1. hexagonal TaSiC₂ in #186: PBE average DOS within approximately ±0.4 eV of the Fermi level 0.342 states/eV per atom